First-principles data

- GeSi2C3 in P63mc: SevenNet-0 (machine-learned potential) formation energy -0.04 eV per atom
- TiSnS₄ in I4̄m2, tetragonal: PBE formation energy -0.63 eV per atom